{"compound": "tetragonal GdBi2O4Cl (0 0 1) surface", "space_group": "P4/mmm", "system": "terminated by half a layer of Cl over Bi", "method": "r2SCAN meta-GGA", "outer atoms move out from slab middle (Cl) [Å]": -0.34}
{"compound": "rhombohedral Y2Zr3Zn2 (10-11) surface", "space_group": "R3m", "system": "terminated by Zn over Y", "method": "r2SCAN meta-GGA", "work function [eV]": 3.36}